detailed balance with unit sticking on optB88-vdW//rev-vdW-DF2 run on adsorbed SiCl3N(CH3)2 on Si–Ti-terminated C54-TiSi2(131) (lattice constants ordered a < b < c) (remark: the same calculation in rev-vdW-DF2 missed its lab check on binding energies) finished: log10 of the desorption rate constant in s⁻¹ at 200 °C = 5.3, log10 of the desorption rate constant in s⁻¹ at 300 °C = 7.5, log10 of the desorption rate constant in s⁻¹ at 400 °C = 9.1
r2SCAN+rVV10 run on silicon (100)-(2×1) with a single hydrogen on each dimer atom, etch step (*Ge)2(*SiH)SiH + H(g) → (*Ge)2SiH2 + *SiH• (H• breaking the Si-Si dimer bond; Ge in place of two of the site's Si neighbours), in-plane supercell area: 1.18 nm2 finished: Si-H distance of the newly formed bond in the product = 1.49 Å
harmonic transition-state theory on optB88-vdW//rev-vdW-DF2 run on the reaction cyclo[CH2CH2CH2CH2CH2]* → cyclo[CH2CH2CH2CH2CH]* + H* on Ru(0001) (remark: the same calculation in rev-vdW-DF2 missed its lab check on barriers) finished: log10(k_f/s⁻¹) at 200 °C = 5.7, log10(k_f/s⁻¹) at 300 °C = 6.9, log10(k_f/s⁻¹) at 400 °C = 7.7, log10 of the site-normalized backward rate constant in s⁻¹ at unit coverages, 300 °C = 7.0, log10 of the reaction probability per incident gas molecule at 300 °C = -3.2
RPBE run on molybdenum disilicide (I4/mmm), silicon-site silver (AgSi) (remark: not checked against measurements; may not be converged with the cell's size) finished: formation energy above that of the most favorable Ag site, at the Mo-rich extreme where the formation energy of a native defect falls to zero = 0.00 eV, formation energy above that of the most favorable Ag site, at the Si-rich extreme where the formation energy of a native defect falls to zero = 3.39 eV, defect formation energy relative to the lowest-energy Ag site, with chemical potentials halfway between their extremes = 0.00 eV
RPBE ΔSCF on r2SCAN+rVV10 geometries run on Mo(110), with half a layer of O in threefold hollows (2×1), surface Mo atom (bonded to O and 10 Mo, and to 2 O of the adsorbate; 1.1 Å below the adsorbate-free surface's top heavy atom) beside reacted RuO4 (split into O3Ru (on Mo) and O (on Mo)), coverage 0.89 per nm² (remark: its lab check passed, but had no case like this; other products may be lower) finished: Fermi-referenced Mo 3d5/2 XPS binding energy calibrated to a single measured peak = 228.38 eV, Mo 3d5/2 CLS relative to the substrate component = 0.48 eV
r2SCAN ΔSCF on HSE06 geometries run on HfO2 on SiO2/Si(110), O atom (bonded to 1 Si at 1.62 Å and 1 Hf at 1.95 Å with an angle of 143°; 2.0 Å into the amorphous SiO2 from the SiO2/HfO2 interface nearest the channel's upper face) in a stack (remark: atoms' shifts narrowly missed their lab check; one small model of the interface) finished: O 1s BE shift (vs. mean line inside the a-SiO2 on top of the channel) = -1.03 eV
transition-state theory with Eckart tunneling on PBE0-D3(BJ)//ωB97X-D3(BJ) run on the gas-phase protolysis SiH2I2 + CH3OH → SiHI2OCH3 + H2 (remark: the same calculation in ωB97M-V missed its lab check on rates) finished: log10(k_∞/cm³ molecule⁻¹ s⁻¹) at 100 °C = -28.9, log10(k_∞/cm³ molecule⁻¹ s⁻¹) at 200 °C = -25.9, log10(k_∞/cm³ molecule⁻¹ s⁻¹) at 300 °C = -23.9, log10(k_∞/cm³ molecule⁻¹ s⁻¹) at 400 °C = -22.5
B3LYP-D4/C-PCM run on the fourth transition state in the aqueous cleavage of the Si-O bond of SiF3-OSi(OH)F2 (a cluster model of SiO2) by OH⁻, 3 further explicit waters, etchant at 1 mol/L, associative path; at this point: Si-O breaks and 3 H transfers finished: r(Si–O_leaving) = 1.973 Å, magnitude of the imaginary frequency ν‡ = 514 cm⁻¹
r2SCAN run on InGaZnO4 in a low-density amorphous state at 4.75 g/cm³, 96 O atoms, quenched structure 8, no defects (remark: such values missed their lab check; a learned potential made the glass) finished: mean absolute ¹⁷O NQCC (C_Q) over all O nuclei = 4.45 MHz, mean oxygen-17 quadrupolar coupling magnitude C_Q for the 74 atoms with 3 metal nearest neighbours = 4.91 MHz, mean oxygen-17 quadrupolar coupling magnitude C_Q for the 22 atoms with 4 metal nearest neighbours = 2.91 MHz
r2SCAN+rVV10 run on an NbOI2-type monolayer of NbOCl2, at -2% strain along the halogen-bridged axis with the other axis held, relaxed from a polar start (remark: this method missed its lab check) finished: polar displacement of the metals along the metal-oxygen chain axis = 0.119 Å
PBE0-D3(BJ) run on gaseous Sb(CF3)3 finished: Sb-C internuclear separation (center-ligand) = 2.224 Å, IAO atomic charge at the Sb centre = 0.65 e, net Bader charge on the Sb center = 1.18 e
PBEsol + Boltzmann transport with a constant mean free path run on NiPd2Te2 (Ibam), r2SCAN structure, axes c < a < b (remark: the same calculation in r2SCAN missed its lab check; the mean Hall coefficient's sign depends on the scattering that is assumed) finished: ordinary low-field Hall coefficient R_H for B ∥ a at 295 K (negative for electrons) = 3.40 ×10⁻¹⁰ m³/C, low-field ordinary Hall constant at 295 K for a field applied along the b direction (positive if hole-like) = -2.96 ×10⁻¹⁰ m³/C, ordinary weak-field Hall coefficient at 295 K with the field along the c axis (negative for electron-like carriers) = -2.17 ×10⁻¹⁰ m³/C, 295 K ordinary Hall coeff. (low field, avg. over directions, − for electrons, + for holes) = -0.577 ×10⁻¹⁰ m³/C
optB88-vdW//r2SCAN+rVV10 run on methylated a-SiO2 slab modeling SiOCH, bearing 2.8 Si-CH3 groups and 1.4 OH groups per nm², reaction O-H* + Si2H6 → O-SiH3* + SiH4, 1.45 nm² periodic slab model (remark: not checked against measurements; one patch of a glass that a learned potential made; the slab may have a lower form) finished: reaction energy with the products still adsorbed, referenced to the separated reactants = -1.36 eV, energy of the separated products relative to the separated reactants = -1.20 eV, byproduct desorption energy, E_des = 0.16 eV
HSE06 run on oxygen vacancy in an O-excess (6.2 nm⁻²) stack of amorphous HfO2 between W(110) electrodes, site in the amorphous HfO2 film with 3 Hf bonds, 7.9 Å from the electrode's outermost plane at interface 1, 8.8×10¹³ cm⁻² (remark: one site in one model; only metastable here) finished: stable charge state for E_F at the electrode Fermi level = 1 e, number of electrons transferred from the defect to the electrode (Bader) = 0.34, shortest distance between Hf atoms across the vacancy = 3.23 Å
r2SCAN+rVV10 run on rearranged bare monoclinic HfO2(001) after adsorption of 8.5 HF/nm², in-plane supercell area: 1.05 nm2 (remark: a rebuilt layer, which a real surface needn't reach; from a provisional projection) finished: mean ICOHP of the intact Hf–O back bonds before modification, for surface Hf bonded to 2 F of the added atoms = -5.44 eV, ⟨ICOHP⟩ of intact Hf–O backbonds, after modification, surface Hf with 2 added F = -4.37 eV
HSE06 ΔSCF on r2SCAN+rVV10 geometries run on bare, unpassivated (0001) surface of the α polymorph of Al2O3, C atom (bonded to 2 H, C and Zn, and to Al of the surface; C-C 1.54 Å, C-Zn 2.02 Å, C-surface Al 2.31 Å) of intact adsorbed ZnEt2, θ = 0.73 nm⁻² (remark: not checked against measurements; at best metastable, as a reacted form is lower) finished: core-level C 1s binding-energy shift (relative to C bonded to 2 H, C and Zn in gaseous ZnEt2) = 0.63 eV
ωB97M-V//ωB97X-D3(BJ) run on EI fragmentation SiS + e⁻ → S⁺ + Si + 2e⁻ in the gas phase (remark: not checked against measurements) finished: thermochemical onset at 0 K = 16.77 eV
HSE06 run on BN (F-43m), vacancy of N next to interstitial H, in its lowest form at each charge (remark: it may have changed its form; not checked against measurements) finished: change in defect formation energy at -2% biaxial strain in the (001) plane, most favorable orientation, charge state 0 = -444 meV
RPBE run on magnesium oxide (Fm-3m), sheared along [1-10] on (110), cell otherwise free to relax (remark: the same calculation in r2SCAN missed its lab check; in r2SCAN an instability sets in before the peak) finished: theoretical strength in shear τ_th (first local maximum of the Cauchy stress) = 11.4 GPa
r2SCAN run on amorphous indium-gallium oxide (1:5 In:Ga), Ga atom (bonded to 4 O; 3.85 Å from the defect) at an O vacancy (charge 0; the missing O was bonded to 3 Ga; nearest metals Ga at 1.5 Å, Ga at 1.6 Å, Ga at 2.3 Å, In at 3.1 Å and Ga at 3.4 Å) (remark: such values missed their lab check; a learned potential made the glass) finished: C_Q(⁷¹Ga) = 19.4 MHz, quadrupolar asymmetry = 0.06
HSE06 run on Sb_Sn in a puckered SnSe single layer without substrate (remark: such sites, shapes and spins missed their lab check) finished: q_Bader(Sb), charge state -2 = 0.12 e
PBEsol (partly with r2SCAN force constants) + T-matrix and Boltzmann transport run on 4H-SiC (P63mc), Br on C's site, 4H polytype, hexagonal (h) C site, charge +3, no free-carrier scattering, 1e20 defects/cm³ (remark: the same calculation in r2SCAN missed its lab check on dopants that give free carriers; from a small supercell, whose images affect the defect strongly) finished: mode-averaged phonon scattering rate at 2 THz due solely to defect-induced mass disorder = 0.57 ns⁻¹, mode-averaged phonon scattering rate at 3 THz due solely to defect-induced mass disorder = 3.9 ns⁻¹, mode-averaged phonon scattering rate at 4 THz due solely to defect-induced mass disorder = 20 ns⁻¹, mode-averaged phonon scattering rate at 6 THz due solely to defect-induced mass disorder = 270 ns⁻¹, mode-averaged phonon scattering rate at 8 THz due solely to defect-induced mass disorder = 84 ns⁻¹, mode-averaged phonon scattering rate at 12 THz due solely to defect-induced mass disorder = 70 ns⁻¹
r2SCAN-D4/SMD//B3LYP-D4 run on Ge–Ge bond scission by OH⁻ in water for the germanium model cluster Ge(GeH3)2(OH)–GeH3, 3 extra explicit H2O, [etchant] = 1 M, associative pathway (remark: this method missed its lab check; the change with temperature is unreliable; ωB97M-V's barriers for Ge and SiGe are far above those from measured etch rates) finished: log10 of the reaction rate per bond in 1/s from the Eyring equation at 80 °C with 1 M etchant = 1.1
ωB97M-V//ωB97X-D3(BJ) run on gas-phase dissociative ionization e⁻ + NHEt → NEt⁺ (rearranged) + H + 2 e⁻, parent molecule: ethylaminyl radical (remark: not checked against measurements) finished: thermochemical onset at 0 K = 10.51 eV